Calculated properties

Compound & System & Theory & ZPVE correction to ΔE‡ referenced to the adsorbed reactants [eV] & Zero-point vibrational energy (ZPVE) correction to the transition state energy with respect to the isolated reactants [eV] & Zero-point correction to the co-adsorption energy of both molecules before reaction [eV] & Change in zero-point energy from isolated reactants to isolated products [eV] \\
\hline
α-cristobalite SiO$_{2}$(101) surface with 4.9 single silanol groups/nm² & reaction O-H* + SiCl4 + MeNH2 → O-SiCl3* + MeNH2·HCl (first ligand exchange), 1.63 nm² cell & r²SCAN+rVV10 & 0.00 & 0.10 & 0.10 & -0.02 \\